Formula	Case	Functional	Remark	Result
hydroxylated (101) face of α-cristobalite (SiO2) bearing 4.9 Q³ silanols per nm²	etch step (*O)3Si(SH) + HF(g) + H2O(g) → (*O)3SiF + H2O(g) + H2S(g) (HF replacing SH, with H2O as the proton's relay), 1.63 nm² surface cell	r²SCAN+rVV10	not checked against measurements	pre-reaction coadsorption energy of the two molecules (negative values indicate binding) -1.28 eV; energy of reaction for infinitely separated reactants and products -0.76 eV; ΔE_r for the most favorable site identified (isolated reactants → isolated products) -0.84 eV; ΔE (separated reactants → adsorbed products) -1.73 eV; E(both gaseous products desorbed) − E(both adsorbed) 0.98 eV
Ge(110), with one H on each top Ge atom	etch step (*Ge)(*GeH)2GeF + HF(g) + HF(g) → (*Ge)(*GeH)GeF2 + *GeH2 + HF(g) (HF breaking the Ge-Ge chain bond, with a second HF as the proton's relay), 1.36 nm² cell	HSE06-D3(BJ)//r²SCAN+rVV10 with a ωB97M-V cluster correction	not checked against measurements	pre-reaction coadsorption energy of the two molecules (negative values indicate binding) -0.82 eV; energy of reaction for infinitely separated reactants and products 0.47 eV; ΔE (separated reactants → adsorbed products) 0.12 eV; desorption energy E_des of the volatile product 0.35 eV